{"compound": "TmOsB2", "space_group": "Pnma", "method": "DFT-r2SCAN", "plasma frequency [eV]": 1.94, "rms Fermi velocity [×10⁵ m/s]": 2.25, "resistivity times mean free path [×10⁻¹⁶ Ω m²]": 31.8, "lowest plasma frequency [eV]": 1.77, "highest plasma frequency [eV]": 2.07, "resistivity times mean free path along best axis [×10⁻¹⁶ Ω m²]": 29.0}
{"compound": "CaAl2", "space_group": "P63/mmc, No. 194", "method": "DFT-r2SCAN", "absorption of a small sphere in water (400 to 700 nm) [μm²/μm³]": 12, "absorption of a small sphere in water (700 to 1350 nm) [μm²/μm³]": 1.6}
{"compound": "Th2OsI2", "space_group": "R-3m, No. 166", "method": "DFT-HSE06", "computed band gap [eV]": 0.00}
{"compound": "La2Ir7", "space_group": "R-3m", "method": "DFT-r2SCAN", "states at Fermi level with spin-orbit coupling [per eV per atom]": 0.97, "cohesive energy with spin-orbit coupling [eV/atom]": 6.33}
{"compound": "Y3Si2", "space_group": "Immm, No. 71", "method": "DFT-r2SCAN", "elastic constant (C11) [GPa]": 146, "elastic constant (C12) [GPa]": 50.3, "elastic constant (C13) [GPa]": 52.9, "elastic constant (C22) [GPa]": 160, "elastic constant (C23) [GPa]": 37.1, "elastic constant (C33) [GPa]": 69.5}
{"compound": "Sr2NiRhCu6", "space_group": "R-3, No. 148", "method": "DFT-r2SCAN", "elastic constant (C15) [GPa]": 6.1}
{"compound": "RbMnO4", "space_group": "Pnma, No. 62", "method": "r²SCAN shifted to the HSE06 gap", "refractive index at long wavelengths": 2.01, "electronic permittivity": 4.04, "refractive index at 589 nm": 2.14, "birefringence at long wavelengths": 0.009, "birefringence at 589 nm": 0.008, "Abbe number": 9.0}
{"compound": "Mn5VO12", "space_group": "C2/m", "method": "r²SCAN+U+rVV10", "mean spins with what they induce (V) [μB]": 1}